Crystal, Symmetry, Case, Theory, V/N [A^3/atom]
rhombohedral O2 V1 W1, R-3m, -, GGA-PBEsol, 10
triclinic Au2 H1 P1 S4, P1, -, HSE06, 28
rhombohedral Pt3 Ru2, R-3m, (0001) plane strained biaxially by +0.8%, r²SCAN, 15
tetragonal C2 N1 Zr3, I4/mmm, -, GGA-PBEsol, 12